DFT results

At the B2GP-PLYP-D3(BJ)//ωB97X-D3(BJ) level, the splitting of a free HfCl3(NCO) molecule into neutral HfCl2(NCO) and Cl fragments (remark: not checked against measurements) shows a bond dissociation energy D_0 of 5.31 eV.

According to r2SCAN, hexagonal aluminium nitride (P63mc) (wurtzite-type, uniaxial deformation normal to (11-20) without Poisson relaxation) (remark: past the first instability in r2SCAN) has a volumetric strain at a tensile strain of 24% of 24.0 %, a volumetric strain at a tensile strain of 27% of 27.0 %, a volumetric strain at a tensile strain of 30% of 30.0 %, a volumetric strain at a tensile strain of 33% of 33.0 % and a volumetric strain at a tensile strain of 36% of 36.0 %.

At the r²SCAN+rVV10 level, Bi adatom on free-standing graphene with a H-passivated six-atom pore (one ring missing), one H on each of the 6 rim atoms (adsorption minimum, periodically repeated 72-atom sheet) shows a Φ (atom side) of 4.19 eV.

According to r²SCAN+rVV10 on rev-vdW-DF2 geometries, an ordered monolayer of the thiol C2H6S (R-SH → RS* + ½ H2, R = ethyl) on clean Ni(111) (molecular coverage 3.85 nm⁻², 1 per periodic cell) (remark: this kind of calculation missed its lab check; such changes were mostly too negative) has a work function change upon coating of -1.91 eV.

According to LAK on r²SCAN geometries, an O atom (bonded to 1 In and 3 Zn; 3.42 Å from the defect) at an O vacancy holding one H (charge +1; as H on metal; the missing O was bonded to 2 Ga and 1 Zn; nearest metals Ga at 1.7 Å, Zn at 1.8 Å, Ga at 2.8 Å, Zn at 3.4 Å and Ga at 3.7 Å) in low-density amorphous structure of InGaZnO4 at 5.24 grams per cubic centimetre (remark: such values missed their lab check; a learned potential made the glass; the structure isn't a minimum in HSE06; includes a lasting rearrangement of the glass) has a ¹⁷O quadrupole coupling constant (C_Q) of 1.49 MHz.

According to LAK on r²SCAN geometries, a Zn atom (bonded to 4 O; 2.97 Å from the defect) at interstitial H (charge -1; as a hydroxyl; nearest metals Zn at 2.4 Å, Zn at 2.5 Å, Zn at 2.6 Å, Ga at 2.6 Å and Zn at 3.0 Å) in amorphous multicomponent oxide with In, Ga and Zn cations in a mole ratio of 1:3:6 (remark: such values missed their lab check; a learned potential made the glass; metals trap two of the electrons, and in HSE06 such forms are almost never as stable as charge +1; includes a lasting rearrangement of the glass) has a nuclear quadrupole coupling constant C_Q of ⁶⁷Zn of 22.3 MHz.

According to HSE06, a Hf dopant on a Si site in β-trisilicon tetranitride (total magnetic moment 1 μB for q = -1 and 0 μB for q = -2) (remark: such barriers missed their lab check, and real ones can be far lower) has a classical barrier for electron capture at charge state -1 (configuration-coordinate diagram) of 0.07 eV, a ΔEb for e⁻ capture (Marcus), initial charge state -1 of 0.08 eV and a non-radiative hole-capture barrier by Marcus theory, starting from charge state -2 of 2.33 eV.

At the HSE06-D3(BJ)//r²SCAN+rVV10 level, SiH3Cl adsorbed on Si(110) surface with each topmost Si atom capped by one hydrogen atom (1.25 nm² supercell) (remark: not checked against measurements) shows an E_ads of the molecule (negative = bound) of -0.29 eV.

At the rev-vdW-DF2 level, Nb_W defect in a free-standing 2H-WTe2 monolayer (remark: depends on the cell's size; a carrier spreads over the cell; not checked against measurements) shows a ΔHf of the neutral defect from bcc Nb and bcc W of -1.06 eV.

According to r2SCAN, a Zn atom (with a share of the trapped electrons; neighbours O at 2.08, 2.10, 2.14 and 2.20 Å; nearest metal Zn at 2.52 Å; 4.44 Å from the defect) at interstitial H (charge -1; as a hydroxyl; nearest metals Ga at 2.4 Å, Zn at 2.5 Å, Zn at 2.5 Å, Zn at 2.6 Å and Zn at 3.0 Å) in amorphous Ga-Zn oxide (Ga:Zn = 1:2) (remark: not checked against measurements; a learned potential made the glass; it may ionize in a larger cell; metals trap two of the electrons, and in HSE06 such forms are almost never as stable as charge +1; without the cell's charged background, about 0.2 eV higher per unit of positive charge; with the core hole its sign may differ) has an initial-state zinc 1s core-electron binding energy minus its mean value in the film without defects of 0.24 eV and a Zn 1s binding energy shift without final-state effects, relative to the same atom in the absence of the defect of 0.28 eV.

At the LAK on r²SCAN geometries level, an In atom (neighbours O at 2.09, 2.12, 2.12, 2.15 and 2.24 Å; nearest metal Zn at 2.95 Å; 2.34 Å from the defect) at an O vacancy (charge +2; the missing O was bonded to 2 In and 2 Zn; nearest metals Zn at 1.9 Å, In at 2.2 Å, In at 2.3 Å, Zn at 2.6 Å and Ga at 3.2 Å) in amorphous In-Ga-Zn oxide (In:Ga:Zn = 5:1:6) (remark: such values missed their lab check, which had only other elements; a learned potential made the glass; the sign means little, as η is near 1) shows a C_Q (e²qQ/h) of ¹¹⁵In of -171 MHz and an electric field gradient asymmetry parameter of 0.95.

According to HSE06-D3(BJ)//r²SCAN+rVV10, the reaction HfCl4 → HfCl3* + Cl* (dissociative adsorption) on monolayer h-BN (1.35 nm² supercell) (remark: the saddle may be that of another motion) has a calculated thin-slab band gap with surface states for the activated complex of 3.33 eV.

At the rev-vdW-DF2 level, the ring species cyclo[CH2CH2CH2CH2CH2CH2CHCH] adsorbed on Si-terminated PtSi(011), axes ordered b < a < c shows a shortest C–Si bond length between adsorbate and surface of 1.95 angstrom and a longest C–C bond in the adsorbed species of 1.57 angstrom.

According to PBEsol ΔSCF on r²SCAN+rVV10 geometries, a C atom (in C8H14HfNO; bonded to H, 2 C and Hf; one of 5 alike) of the adsorbed product of the step O-Hf(C5H5)(NMe2)2* + MeOH → O-Hf(C5H5)(NMe2)(OMe)* + HNMe2 (earlier: HfCp(NMe2)3 binds at O-H and loses NMe2 as HNMe2) on (101) face of alpha-cristobalite SiO2 carrying 4.9 hydroxyls per square nanometre as single silanols (adsorbed at a surface density of 0.61 × 10¹⁴ per cm²) (remark: its lab check passed, but had no case like this; the product may have lower forms) has a C 1s core-electron binding energy (CEBE) from the adsorbate-free substrate's vacuum level on a scale anchored to one measured line of 290.28 eV.

According to rev-vdW-DF2, an adlayer of CH2CHCH2 on Co(0001) (0.85 nm² cell) (remark: not checked against measurements) has an E_f per adsorbate at 1.2 nm⁻² (average, referenced to CH4(g) and H2(g)) of 1.89 eV, an E_f per adsorbate at 2.4 nm⁻² (average, referenced to CH4(g) and H2(g)) of 1.98 eV, an E_f per adsorbate at 3.5 nm⁻² (average, referenced to CH4(g) and H2(g)) of 2.04 eV, an E_f per adsorbate at 4.7 nm⁻² (average, referenced to CH4(g) and H2(g)) of 2.49 eV and an E_f per adsorbate at 5.9 nm⁻² (average, referenced to CH4(g) and H2(g)) of 2.89 eV.

According to scalar-relativistic r²SCAN, a neutral Re atom interacting with a neutral Hg atom in vacuum (minimum-energy electronic state among those found) has a highest occupied one-electron energy level at an internuclear separation of 1 Å of -4.91 eV, a highest occupied one-electron energy level at an internuclear separation of 1.1 Å of -5.11 eV, a highest occupied one-electron energy level at an internuclear separation of 1.2 Å of -5.27 eV, a highest occupied one-electron energy level at an internuclear separation of 1.3 Å of -4.97 eV, a highest occupied one-electron energy level at an internuclear separation of 1.4 Å of -4.50 eV and a highest occupied one-electron energy level at an internuclear separation of 1.5 Å of -4.42 eV.

According to ωB97M-V//ωB97X-D3(BJ), the reaction InFBr(g) + e⁻ → InF⁻(g) + Br(g) (remark: not checked against measurements) has a minimum energy thermochemically required for the reaction at 0 K of 1.01 eV.

At the PBEsol ΔSCF on HSE06 geometries level, a Hf atom (bonded to 7 O at 2.06 to 2.46 Å; 2.0 Å from the defect's centre; 1.4 Å into the orthorhombic Hf0.5Zr0.5O2 from the interface) at an O vacancy (charge +2; 0.3 Å into the orthorhombic Hf0.5Zr0.5O2 from the interface) in a stack of orthorhombic Hf0.5Zr0.5O2(100) film on an amorphous SiO2 substrate (remark: atoms' shifts narrowly missed their lab check; one small model of the interface; the alloy is an ordered stand-in; includes a wider rearrangement of the stack; atoms move off their sites; the defect has rebonded away from its first site; the frozen core made Hf's shifts 21% too large in test molecules) shows a core-level Hf 4f binding-energy shift (relative to the mean line inside the orthorhombic Hf0.5Zr0.5O2 without the defect) of 0.76 eV, an initial-state part of the Hf 4f shift (relative to the mean line inside the orthorhombic Hf0.5Zr0.5O2 without the defect) of 0.67 eV and a final-state part of the Hf 4f CLS vs. the mean line in the interior of defect-free o-Hf0.5Zr0.5O2 of 0.09 eV.

At the scalar-relativistic r²SCAN level, an isolated system of two neutral yttrium atoms (for the lowest-energy unrestricted determinant found) shows a net number of unpaired spins at a separation of 0.7 Å of 2, a net number of unpaired spins at a separation of 0.8 Å of 2, a net number of unpaired spins at a separation of 0.9 Å of 2, a net number of unpaired spins at a separation of 1 Å of 2, a net number of unpaired spins at a separation of 1.1 Å of 0.00 and a net number of unpaired spins at a separation of 1.2 Å of 4.

According to ωB97M-V//ωB97X-D3(BJ), the reaction Si(SiH3)Cl3(g) + e⁻ → Si(SiH3)Cl2(g) + Cl⁻(g) (remark: not checked against measurements) has a minimum energy thermochemically required for the reaction at 0 K of 1.07 eV.

At the r²SCAN+rVV10 on rev-vdW-DF2 geometries level, an ordered monolayer of the carboxylic acid C3H6O2 (R-COOH → RCOO* + ½ H2, R = ethyl) on clean Ru(0001) (molecular coverage 4.54 nm⁻², 2 per periodic cell) (remark: this kind of calculation missed its lab check; such changes were mostly too negative) shows a work function change upon coating of -1.65 eV.

At the rev-vdW-DF2 level, the reaction Al(CH3)2BrCl* + TiBr3* → Ti(CH3)Br3* + Al(CH3)BrCl* on Al-terminated Al3Ti(110) (remark: this method puts whole depositions too far uphill; the program warned about an electronic state) shows a surface reaction energy ΔE, each adsorbate in its own cell of -0.60 eV.

According to RPBE, OH on the bare Ta-terminated θ-TaN(0001) surface (coverage 1.12 per nm², reacted: split into O (on Ta) and H (on Ta), 1 O-H bond opened) (remark: the same calculation in r2SCAN+rVV10 missed its lab check; the surface is metastable, as it has a lower form; other products may be lower) has a reactive adsorption energy relative to the gas-phase molecule (negative = exothermic) of -6.62 eV.

According to LAK, β-yttrium trialuminide (R-3m) (DFT-r2SCAN optimised crystal structure) has a (ρ₀λ)_a, constant mean free path of 20.1 ×10⁻¹⁶ Ω m², a ρ₀λ product along c (constant mean free path approximation) of 17.9 ×10⁻¹⁶ Ω m² and a product of bulk resistivity and electron mean free path ρ0λ (constant λ, conductivity averaged over directions) of 19.3 ×10⁻¹⁶ Ω m².

According to LAK on r²SCAN geometries, a Zn atom (neighbours O at 2.01, 2.03 and 2.07 Å; H at 1.65 Å; nearest metal Zn at 2.63 Å; 1.65 Å from the defect) at an O vacancy holding one H (charge -1; as H on metal; the missing O was bonded to 1 In and 2 Zn; nearest metals Zn at 1.9 Å, Zn at 2.3 Å, Zn at 2.9 Å, In at 2.9 Å and Zn at 3.3 Å) in amorphous multicomponent oxide with In, Ga and Zn cations in a mole ratio of 1:1:2 (remark: such values missed their lab check; a learned potential made the glass; it may ionize in a larger cell; metals trap two of the electrons, and in HSE06 such forms are almost never as stable as charge +1; includes a lasting rearrangement of the glass) has a nuclear quadrupole coupling constant C_Q of ⁶⁷Zn of 37.9 MHz and an electric field gradient asymmetry parameter of 0.46.

At the ωB97M-V/SMD//B3LYP-D4 with 12 explicit outer waters level, the formation of [Nb(C6H6O7)(OH)3] from [NbO(OH)3(H2O)2] and C6H8O7 in aqueous solution with release of 3 H2O (ligand, in any protonation state: citrate) (remark: not checked against measurements, and ωB97M-V/SMD's mean absolute error on binding constants is 1.8 log units) shows a log Keq at 25 °C of 4.1 and a standard reaction Gibbs energy at 25 °C of -23.4 kJ mol⁻¹.

At the rev-vdW-DF2 level, one Mg atom on free-standing monolayer 1H-NbS2 with one S vacancy in the upper face (where it lands from below) shows an atoms-in-molecules (AIM) charge on Mg of 1.54 e, a m_Hirshfeld(Mg) of 0.00 Bohr magnetons, a total magnetic moment of 0 Bohr magnetons and a nearest-neighbour Mg–S distance of 2.37 angstrom.

At the scalar-relativistic r²SCAN level, a neutral Zr atom interacting with a neutral Pb atom in vacuum (lowest state found, referenced to the free atoms) (remark: not checked against measurements; r2SCAN's free Zr atom has a configuration that isn't the lowest in CCSD(T); lacks spin-orbit coupling, which matters here) shows a two-body interaction energy at 1.8 Å separation of 11.16 eV, a two-body interaction energy at 2 Å separation of 4.025 eV, a two-body interaction energy at 2.2 Å separation of 0.513 eV, a two-body interaction energy at 2.4 Å separation of -1.063 eV and a two-body interaction energy at 2.6 Å separation of -1.839 eV.

At the r2SCAN level, monoclinic (P21/c) HfO2 with La on 12.5% of the cation sites, Ge on 6.25% of the cation sites and compensating vacancies on 3.12% of the O sites (stress-free, one quasi-random Hf26La4Ge2O62 cell) (remark: not checked against measurements; the polar phase is strongly distorted; the monoclinic phase is strongly distorted) shows a total energy relative to the ferroelectric orthorhombic phase (Pca21) of -0.2 meV per formula unit.

At the r2SCAN level, an interstitial Ta atom in monoclinic ScAl7N8 (Cm) (alloy with ordered site occupancies) shows a net atomic charge of Ta from Bader analysis, defect charge state +5 of 2.51 e, a net atomic charge of Ta from Bader analysis, defect charge state +4 of 2.14 e, a net atomic charge of Ta from Bader analysis, defect charge state +3 of 1.63 e, a net atomic charge of Ta from Bader analysis, defect charge state 0 of 0.20 e and a net atomic charge of Ta from Bader analysis, defect charge state -2 of -0.16 e.

At the PBE0-D3(BJ)//ωB97X-D3(BJ) level, the gas-phase dissociation NiH(dmap) → Ni(dmap) + H (dmap: 1-dimethylamino-2-propoxo) (remark: not checked against measurements) shows a bond dissociation energy D_0 of 2.81 eV.

At the rev-vdW-DF2 level, the decomposition of the HCl adsorbate to Cl and H adatoms on silicon-terminated CoSi2(111) (remark: this method missed its lab check) shows an activation energy from the adsorbed reactant of 0.22 eV and a transition-state energy referenced to the vapour-phase reactant of 0.00 eV.